Simulation summary

V3GaCN (P-3m1) was studied in r²SCAN, where its energy of formation equals -0.8 eV/atom.

MgPdAu2 (I-4m2) was studied in r²SCAN, where its nearest neighbours (Mg–Au) equals 2.86 Å and its nearest neighbours (Pd–Au) equals 2.86 Å.

GdOsB4 (Pbam) was studied in r²SCAN, where its log moment slope with log volume equals 0.02 and its hydrostatic bulk modulus equals 239 GPa.

Within r2SCAN with spin–orbit coupling, Rb2VOF5 (I4mm) is found to have a r2SCAN gap with the coupling of 3.28 eV.

Within r²SCAN, Ta2Ni3Al (P6_3/mmc) is found to have an electrons per atom (filled shells, Ta 5d) of 4.1, a band centre from the Fermi level (filled shells, Ta 5d) of -2.45 eV, an electrons per atom (filled shells, Ni 3d) of 8.8, a band centre from the Fermi level (filled shells, Ni 3d) of -2.49 eV, an electrons per atom (filled shells, Al 3p) of 2.6 and a band centre from the Fermi level (filled shells, Al 3p) of -3.71 eV.

FeNi4Pt4 (I4/mmm) was studied in r²SCAN, where its interband ε2 (3 eV) equals 12 and its interband ε2 (5 eV) equals 5.4.

CaLaPdPt (Amm2) was studied in r²SCAN, where its bulk modulus equals 70 GPa.

C16H19BrO3S (P-1) was studied in r2SCAN+rVV10 shifted to the HSE06 gap, where its refractive index at 589 nm (at 36° from b) equals 1.61, its refractive index at 589 nm (at 50° from a) equals 1.82 and its refractive index at 589 nm (at 36° from c) equals 1.94.

Within r²SCAN, PdCuSn (I4mm) is found to have a colour CIELAB (L*) of 80, a colour CIELAB (a*) of 7, a colour CIELAB (b*) of 9 and a colour CIELAB (C*) of 12.

NbMoNi14 (P4/mmm) was studied in r²SCAN, where its mean Bader basin volume (Nb) equals 11.8 Å³, its mean Bader basin volume (Mo) equals 12.7 Å³ and its mean Bader basin volume (Ni) equals 11.0 Å³.

Ba2ReF8 (C2/m) was studied in r²SCAN, where its energy above hull equals 43 meV/atom, its cohesive energy equals 5.06 eV/atom, its density equals 5.07 g/cm³ and its formation energy with spin-orbit coupling equals -3.363 eV/atom.

Sr2SnBiAs (P2_1/m) was studied in r2SCAN+rVV10, where its mean Bader charge (Sr) equals 1.40 e, its mean Bader charge (Sn) equals -0.22 e, its mean Bader charge (Bi) equals -0.92 e and its mean Bader charge (As) equals -1.66 e.

Within r²SCAN, In5Ga4 (C2/m) (remark: metallic, and in good metals electrons carry most of the heat) is found to have a bulk over shear modulus of 5.99, a longitudinal sound speed of 2.87 km/s, a transverse sound speed of 1.06 km/s, a mean sound speed of 1.21 km/s, a Debye temperature of 126 K and a minimum lattice thermal conductivity of 0.34 W/(m K).

BiGa2IrO8 (Cmmm) was studied in r²SCAN, where its mean Bader basin volume (Bi) equals 12.7 Å³, its mean Bader basin volume (Ga) equals 7.2 Å³, its mean Bader basin volume (Ir) equals 11.0 Å³ and its mean Bader basin volume (O) equals 11.9 Å³.

CuMgMn4O8 (P1) was studied in r2SCAN+U, where its field gradient Vzz (Cu) equals -15.4 ×10²¹ V/m², its field gradient's asymmetry (Cu) equals 0.74, its quadrupole coupling size (Cu) equals 81.8 MHz, its highest NQR line (Cu) equals 44.5 MHz, its field gradient Vzz (Mg) equals -0.66 ×10²¹ V/m² and its field gradient's asymmetry (Mg) equals 0.52.

Within r²SCAN, BaPa2F11 (Ibam) is found to have a calculated band gap with spin-orbit coupling of 0.00 eV.

Within r2SCAN+rVV10, InAl2Br8 (C2/m) is found to have a mean electron mass of 5.40 m_e.

Within r2SCAN+rVV10, the 119Sn Mössbauer spectrum of AuSnTe (P2_13) is found to have an isomer shift against CaSnO3 or SnO2 (Sn) of 2.65 mm/s, a quadrupole splitting (Sn) of -0.69 mm/s, a field gradient Vzz (Sn) of 8.28 ×10²¹ V/m² and a field gradient's asymmetry (Sn) of 0.00.

Within r²SCAN, Hf2TaInC2 (P63/mmc) is found to have an interband ε2 (0.5 eV) of 36, an interband ε2 (0.75 eV) of 27, an interband ε2 (1 eV) of 26, an interband ε2 (1.25 eV) of 26, an interband ε2 (1.5 eV) of 26 and an interband ε2 (2 eV) of 23.

Ni3Sn-type La3Al (P6_3/mmc) was studied in r²SCAN, where its reflectance (450 nm) equals 62 %, its reflectance (550 nm) equals 65 %, its reflectance (633 nm) equals 66 % and its reflectance (650 nm) equals 66 %.

Within r²SCAN, Hf3Rh4Zn (P4/mmm) is found to have an energy of formation of -0.9 eV/atom.

Within r2SCAN+rVV10, Tl2GeIBrCl2 (I4mm) is found to have a volume of 32 Å³/atom.

ZrTi2Ge (Cmcm) was studied in r²SCAN, where its energy of formation equals -0.6 eV/atom.

Cs2MnGeBr6 (Fm-3m) was studied in r2SCAN+U+rVV10, where its field gradient Vzz (Br) equals 25.8 ×10²¹ V/m², its field gradient's asymmetry (Br) equals 0.00, its quadrupole coupling size (Br) equals 192 MHz and its highest NQR line (Br) equals 96.2 MHz.